Calculated properties

When Ba4 O6 Zr1 [R-3c, #167] is calculated with r²SCAN, the 11 component of the elastic stiffness tensor in Voigt notation is 128 GPa, the 12 component of the elastic stiffness tensor in Voigt notation is 59.7 GPa, the 13 component of the elastic stiffness tensor in Voigt notation is 47.5 GPa, the 33 component of the elastic stiffness tensor in Voigt notation is 193 GPa, the 44 component of the elastic stiffness tensor in Voigt notation is 34.5 GPa and the 14 component of the elastic stiffness tensor in Voigt notation is 1.4 GPa.
When LaZn [Pnma] is calculated with r²SCAN, the density of electronic states at ε_F is 0.65 per eV per atom.
We ran r²SCAN+U on Ca2 Fe3 La1 O8 [Pmc21, #26] and found that its distance to the convex hull is 0.0 meV per atom and its theoretical density is 4.94 g/cc.
We ran r²SCAN+rVV10 on Ce1 Cs3 Nd2 S6 [C2/m, #12] and found that its DOS effective mass m_d* of the conduction band is 0.92 mₑ, its effective conduction band density of states (300 K) is 2.2e+19 cm^-3, its CB1–CB2 separation within the CBM spin channel is 0.32 eV, its energy separation to the opposite-spin conduction band minimum is 0.04 eV, its density of states effective mass of holes is 19 mₑ and its VB effective density of states at 300 K is 2e+21 cm^-3.
We ran r²SCAN on SrVSbO6 [P-31c] and found that its mean net atomic charge of Sr from Bader analysis is 1.72 e, its mean net atomic charge of V from Bader analysis is 2.39 e, its mean net atomic charge of Sb from Bader analysis is 3.06 e and its mean net atomic charge of O from Bader analysis is -1.19 e.
We ran r²SCAN on TiCr6Mn2 [C2/m] and found that its nearest-neighbour Cr–Cr distance is 2.57 Å, its minimum Cr–Mn interatomic distance is 2.58 Å and its minimum Ti–Mn interatomic distance is 2.62 Å.
When Cr2 H9 Na3 [P-3m1, #164] is calculated with HSE, the calculated electronic band gap is 4.74 eV.
When Ge1 Ni1 Tb1 [Pnma, #62] is calculated with r²SCAN, the Bader volume averaged over Tb sites is 16.5 Å^3, the Bader volume averaged over Ni sites is 16.1 Å^3 and the Bader volume averaged over Ge sites is 20.5 Å^3.
We ran r²SCAN on Ca3NiIn3Ge2 [P-62m] and found that its worst-axis ρ_0λ is 35.2 ×10⁻¹⁶ Ω m².
When K3Mn2F7 [I4/mmm] is calculated with r²SCAN+U, the hydrostatic pressure coefficient of the energy gap is 8.3 meV/GPa, the calculated volume deformation potential of the band gap a_V is -0.46 eV, the calculated slope of the minimum direct gap vs. ln(V/V_0) is -0.47 eV, the d(log moment)/d(log volume) is 0.06 and the bulk modulus under hydrostatic loading is 55.0 GPa.
We ran r²SCAN on Al2 Hf1 Ru3 [P4/mmm, #123] and found that its shear elastic modulus is 106 GPa, its Young's modulus is 272 GPa, its Poisson's coefficient ν is 0.29, its theoretical density is 10.2 g/cc, its bulk modulus under hydrostatic loading is 213 GPa and its universal elastic anisotropy index is 0.09.
When CrTiSnO6 [P42nm] is calculated with r²SCAN + SOC, the MCA constant is 0.084 MJ/m³, the anisotropy energy E_ani is 0.050 meV per magnetic atom, the anisotropy field is 0.87 T, the magnetic hardness parameter √(K/(μ₀M_s²)) is 1.34, the theoretical maximum energy product is 12 kJ/m³ and the magnetic polarization J (spin only) is 0.24 T.